tetragonal Zr2Sn (space group I4/mmm) / r2SCAN+rVV10 / formation energy per atom: -0.50 eV/atom